Calculated properties

Hg3Ga6S11 in P1 by PBEsol → formation energy -0.5 eV/atom
Li5Cu3Re8O32 in P3 by HSE06 → formation energy -1.6 eV/atom
LiMnF3 in Pnna by PBE → formation energy -2.5 eV/atom
Li7V2O4F7 in C2 by r2SCAN+U → formation energy -2.9 eV/atom
EuPd2Sn2 in P4/nmm by r2SCAN → formation energy -0.8 eV/atom
α-quartz GeO2 in P3221 by PBE → formation energy -1.6 eV/atom; vs experiment: formation enthalpy = -551 kJ/mol (hexagonal, 298 K)
BaMnGe3O9 in P-6c2 by r2SCAN+rVV10 → formation energy -2.1 eV/atom
lutetium oxide iodide (LuOI) in P4/nmm by r2SCAN+D4 → formation energy -2.9 eV/atom
dipalladium silicide (Pd2Si) in Pnma by r2SCAN → formation energy -0.7 eV/atom; vs experiment: Pd2Si (P-62m): formation enthalpy = -240.2 kJ/mol
NaBa2MnH6 in Fm-3m by PBE → formation energy -0.3 eV/atom
UPS in I4mm by r2SCAN → formation energy -1.5 eV/atom
Gd3NiRh2Sn3 in P-62m by r2SCAN → formation energy -0.8 eV/atom
Ni2Be2Cd in I4/mmm, NM calculation by r2SCAN → formation energy -0.1 eV/atom
CuSnF6 in P-1 by r2SCAN → formation energy -2.4 eV/atom
RaPbF4 in P4/nmm by r2SCAN+rVV10 → formation energy -3.3 eV/atom
Ag2TcBr6 in Fm-3m by r2SCAN → formation energy -0.3 eV/atom